Computed values

Hg3SeTe2 (#44), using the Cd3SeTe2 cell parameters
functional: MS2
calculated electronic band gap: 0.00 eV